First-principles data

At the r2SCAN+rVV10//rev-vdW-DF2 level, the cleavage of CH<sub>3</sub>CHCHC(CH<sub>3</sub>)O* into CH<sub>3</sub>CCHC(CH<sub>3</sub>)O* and H* on the Al/Cu-terminated (101) surface of θ-phase CuAl<sub>2</sub> (remark: not checked against measurements; the surface itself rearranges) shows a Δ<sub>r</sub>E for separately adsorbed species of 0.31 eV. According to optB88-vdW//rev-vdW-DF2, the reaction RuCp(CO)2* → Ru(CO)2* + (Cp)* on Ru(10-11) (remark: this method puts whole depositions too far uphill) has a Δ<sub>r</sub>E for separately adsorbed species of -0.33 eV. At the r2SCAN+rVV10//rev-vdW-DF2 level, the reaction N(CH3)2* → CH3NCH2* + H* on Al/Ru-terminated RuAl(110) (remark: not checked against measurements; the slab's lower magnetic state isn't used) shows a Δ<sub>r</sub>E for separately adsorbed species of -0.88 eV. At the r2SCAN+rVV10//rev-vdW-DF2 level, Hf(NH<sub>3</sub>)Br<sub>3</sub>* dissociation to Hf(NH<sub>2</sub>)Br<sub>3</sub>* + H* on the HfN(100) surface exposing both Hf and N (remark: this method puts whole depositions too far uphill) shows a Δ<sub>r</sub>E for separately adsorbed species of -1.97 eV. According to HSE06-D3(BJ)//r2SCAN+rVV10, the reaction AsH2C(CH3)3(g) → AsHC(CH3)3* + H* (dissociative adsorption) at the two atoms of one dimer (bare As and bare As) on clean β2(2×4)-reconstructed GaAs(001) (top dimer, 2.55 nm² surface cell) (remark: not checked against measurements) has an E<sub>rxn</sub> (product vs. separated reactants) of 1.03 eV and an E<sub>rxn</sub> at the most stable site found (product vs. separated reactants) of -1.07 eV. At the rev-vdW-DF2//r2SCAN+rVV10 level, the etch step Cl2(g) → 2 Cl (each on 3 Ti) (Cl2 breaking its Cl-Cl bond) on Ti-terminated TiN(111) surface, free of adsorbates (periodic surface cell, 0.93 nm² in area) (remark: not checked against measurements; its electronic state is in doubt; r2SCAN+rVV10's magnetism here may be an artefact) shows a product energy with respect to the separated reactants of -7.68 eV. At the RPBE//r2SCAN+rVV10 level, the reaction PH2* → PH* + H* (decomposition of an adsorbed fragment; the group's H moves to a surface Si atom that is bonded to its site) at the two atoms of one dimer (Si-PH2 and bare Si) on otherwise H-covered 3C-SiC(001)-2×1 (1.52 nm² cell) (remark: not checked against measurements; the reference surface relaxed to a lower form) shows a ΔE<sub>rxn</sub> of -0.24 eV. At the rev-vdW-DF2 level, the reaction AlF* → Al* + F* on Rh(100) (remark: this method puts whole depositions too far uphill) shows a Δ<sub>r</sub>E for separately adsorbed species of 1.65 eV.